DFT results

Task: estimate the r2SCAN+rVV10 result for monoclinic ZrGeTe3Se (P21/m).
Answer: mh* (lightest in-plane direction) 0.28 m_0 and hole mass anisotropy ratio m*_max/m*_min in the layer plane 8.5